When 10^20.15 cm⁻³ Al-doped 4H-SiC from growth at 2100 °C and anion share 1 is calculated with HSE06 defect energies in mass action (remark: in holes, at the solubility limit), the log10 of the doping limit per cm³ is 19.20. When WS₂ containing 10^15.6 Ta atoms/cm³, grown at 900 °C and anion richness 0 (0 = anion-poor, 1 = anion-rich) is calculated with VASP (PBEsol) (remark: in holes, at the solubility limit), the log10 of the doping limit per cm³ is 20.87. When 10^20.35 cm⁻³ Ga-doped Ge after growth at 400 °C in 10^−1 bar of hydrogen followed by an anneal at 300 °C is calculated with our DFT code (r²SCAN) (remark: in holes, at the solubility limit), the log10 of the doping limit per cm³ is 20.58. When P/Cl co-doped ZnTe (P: 10^17.5 cm⁻³, Cl: 10^17 cm⁻³, growth temperature: 450 °C, anion share: 0.3) is calculated with VASP (PBEsol with hybrid band edges) (remark: in holes, at the solubility limit), the log10 of the doping limit per cm³ is 17.31.